Computed values

molecular O2 trapped interstitially in an amorphous In/Ga/Zn oxide, In:Ga:Zn = 1:1:4, adjacent to a void, where the charge 0 state is a triplet O2 molecule with one O bound to Zn (2.30 Å) and one bound to no metal; HISS (remark: a learned potential made the glass; not checked against measurements, and a related check on crystals missed; one site in one model; includes a lasting rearrangement of the glass); defect correlation energy U_eff: 0.14 eV
peroxide O-O bond arising from self-trapping of holes (net charge +2) in low-density InGaZnO4 glass (ρ = 5.53 g·cm⁻³), localized within a few Å of an O site at the valence band maximum, originally coordinated by two Zn (1.89, 1.91 Å) and one In (2.13 Å); hybrid DFT (HSE06) (remark: a learned potential made the glass; not checked against measurements, and a related check on crystals missed; a single hole may be bound too weakly; one site in one model); defect correlation energy U_eff: -0.14 eV
N on O's site in amorphous In-Ga oxide (In:Ga = 2:1), at an O site originally bonded to Ga at 1.87 Å, Ga at 1.89 Å, In at 2.41 Å, In at 2.47 Å; DFT (r2SCAN) (remark: a learned potential made the glass; not checked against measurements, and a related check on crystals missed; a single hole may be bound too weakly; one site in one model; a lower form of another sort isn't counted); defect correlation energy U_eff: 0.06 eV
H interstitial defect in the vicinity of the orthorhombic Hf0.5Zr0.5O2(100)/a-SiO2 interface, 4.0 Å into the orthorhombic Hf0.5Zr0.5O2 from interface 2, bonded to 1 O at charge +1, bonded to 2 Hf + 1 Zr at charge -1; HISS (remark: one site in one model; the H stays a proton, with its electrons on the stack's own atoms; the same calculation in HSE06 missed its lab check); effective U for charge state 0: -2.09 eV
interface between SiO2 and Si(001) in model 2, Si dangling bond (backed by three Si, a centre of the Pb family) near the interface, 1.1 Å from interface 1 on the Si side; hybrid DFT (HSE06) (remark: one site in one model; this method failed its lab check); effective U for charge state 0: 1.07 eV
a Ge vacancy near the interface of SiO2 on Si0.75Ge0.25(001) strained to Si, 2.1 Å into the Si0.75Ge0.25 from interface 1, at a site bonded to 1 Ge + 3 Si; HISS (remark: one site in one model; the defect moves or rebonds away from this site; includes a wider rearrangement of the stack; a lower state of another sort isn't counted; the same calculation in HSE06 missed its lab check); effective U for charge state 0: 1.14 eV; effective U for charge state -1: 0.00 eV
nitrogen substituting for oxygen in amorphous gallium zinc oxide with Ga:Zn = 5:1, O site, first coordination shell in the undefected structure: 3 Ga at 1.83, 1.84, 1.92 Å; HISS (remark: a learned potential made the glass; not checked against measurements, and a related check on crystals missed; a single hole may be bound too weakly; one site in one model); defect correlation energy U_eff: 0.19 eV
O_i defect in amorphous Ga-Zn oxide, cation ratio Ga:Zn = 1:5, site optimized at q = 0 to a peroxide unit, with Zn neighbors 1.93 and 2.08 Å from one O and 1.94 and 1.98 Å from the other; DD-PBE0 (remark: a learned potential made the glass; not checked against measurements, and a related check on crystals missed; a single hole may be bound too weakly; one site in one model; includes a lasting rearrangement of the glass; a lower form of another sort isn't counted); defect correlation energy U_eff: -1.46 eV
O interstitial in amorphous In-Ga-Zn-O (In:Ga:Zn = 3:2:1), site optimized at q = 0 to a peroxide unit, with In neighbors 2.12 and 2.18 Å from one O and 2.19 and 2.25 Å from the other; HSE06 (relaxed in HSE06) (remark: a learned potential made the glass; not checked against measurements, and a related check on crystals missed; one site in one model; includes a lasting rearrangement of the glass); defect correlation energy U_eff: -0.73 eV
V_Si near the fully strained Si0.5Ge0.5/Si(001) heterointerface, at a depth of 0.7 Å in the Si0.5Ge0.5 from interface 1, with 2 Ge + 2 Si as nearest neighbors; hybrid DFT (HSE06) (remark: one site in one model; this method missed its lab check); effective U for charge state -1: 0.27 eV
N on O's site in amorphous In-Zn oxide (In:Zn = 5:1), at an O site originally bonded to Zn at 1.87 Å, Zn at 1.91 Å, In at 2.03 Å; HSE06 (relaxed in HSE06) (remark: a learned potential made the glass; not checked against measurements, and a related check on crystals missed; one site in one model); defect correlation energy U_eff: 0.15 eV
N_O in amorphous In-Ga-Zn-O (In:Ga:Zn = 3:1:2), O site coordinated by one Ga (1.85 Å), two Zn (2.02, 2.05 Å) and one In (2.11 Å) in the pristine host; hybrid DFT (HSE06) (remark: a learned potential made the glass; not checked against measurements, and a related check on crystals missed; a single hole may be bound too weakly; one site in one model; includes a lasting rearrangement of the glass); defect correlation energy U_eff: -0.62 eV
near-interfacial H_i defect in an a-HfO2/a-SiO2 stack, host a-SiO2, depth from interface 2: 2.5 Å, bonded neighbors: 1 O at q = +1, 1 Si at q = -1; HISS (remark: one site in one model; includes a wider rearrangement of the stack; the H stays a proton, with its electrons on the stack's own atoms; not converged with the cell's size; the same calculation in HSE06 missed its lab check); effective U for charge state 0: -2.53 eV
ordinary bond between two As atoms in the near-interface region of Al2O3 on (001)-oriented, As-terminated In0.5Ga0.5As, 1.2 Å into the In0.5Ga0.5As from interface 1, the upper As-terminated (001) face of In0.5Ga0.5As against Al2O3, at a site bonded to 1 As + 1 Ga + 1 In; HISS (remark: one site in one model; the same calculation in HSE06 missed its lab check); effective U for charge state +1: 0.25 eV
V_N near the Al2O3/GaN(0001) interface, 3.5 Å deep in GaN from interface 2, the N-polar (000-1) face of GaN in contact with Al2O3, 4-fold Ga coordinated; TASK (remark: one site in one model; the same calculation in HSE06 missed its lab check); effective U for charge state +1: 2.65 eV; effective U for charge state 0: -0.02 eV
interstitial H near the interface of amorphous HfO2 on monolayer WSe2, 0.4 Å into the monolayer WSe2 from interface 1, bonded to 1 O at charge +1, bonded to 1 Hf at charge -1; HSE06+D3(BJ) (remark: one site in one model; its depth differs with its charge; this method missed its lab check); effective U for charge state 0: -2.92 eV